Calculated properties

| compound | symmetry | system | method | result |
|---|---|---|---|---|
| ScCoSi$_2$ (scandium cobalt silicide) | Cmcm, orthorhombic | compare: mixture | LDA against the same mixture | energy in LDA above the mixture of its competing phases 67 meV per atom |
| Br$_3$Sb | R$\bar{3}$c, rhombohedral | - | r²SCAN+rVV10 | quadrupole coupling of ¹²¹Sb 0.43 mm/s |
| Br$_2$OPb$_2$ | Ibam, orthorhombic | - | hybrid DFT (HSE06) | calculated band gap 3.19 eV |
| Ba$_2$Pt$_2$I (barium platinum iodide) | P6$_3$/mmc, hexagonal | - | r²SCAN+rVV10 | highest plasma frequency of any direction 2.82 eV; ratio of the middle to the lowest plasma frequency 4.2 |
| F$_3$K$_8$O | R$\bar{3}$m, rhombohedral | - | r²SCAN+rVV10 | density 1.68 g/cm³; energy above competing phases 46 meV/atom; cohesive energy 2.81 eV/atom; states at Fermi level 0.20 per eV per atom |
| GeInN$_3$Zn | P2$_1$, monoclinic | start: r²SCAN | G0W0 from r²SCAN | least direct gap by G0W0 from r2SCAN 1.97 eV; excess of the least direct gap over the band gap by G0W0 from r2SCAN 0.00 eV |
| Ta$_3$S (tantalum sulfide) | P4/nmm, tetragonal | - | DFT (r2SCAN) | density 13.49 g/cm³; cohesive energy 7.22 eV/atom; states at Fermi level 0.583 per eV per atom |
| Ti2NH2 | P-3m1 | - | DFT (r2SCAN) | resistivity at 300 K of a square wire 8 nm wide in r2SCAN 22.8 μΩ cm |
| Hf3N2S | P-6m2 | - | phonons alone in PBEsol, at 300 K | mean free path of electrons at 300 K 11.5 nm |
| CrIS | F$\bar{4}$3m, cubic | - | r²SCAN+rVV10, averaged at 300 K | mean hole mass 3.10 mₑ |
| FeRhIr4 | P4/mmm | - | DFT (r2SCAN) | spin polarisation of the current, negative for the minority spin 0.0 %; lowest plasma frequency of any direction 4.03 eV; highest plasma frequency of any direction 6.46 eV; resistivity times mean free path 7.3 10⁻¹⁶ Ω m²; resistivity times mean free path, along the best axis 6.0 10⁻¹⁶ Ω m²; resistivity times mean free path, along the worst axis 12.7 10⁻¹⁶ Ω m² |
| LuAgTe2 | P-421m | - | hybrid DFT (HSE06) | calculated least direct gap 1.46 eV |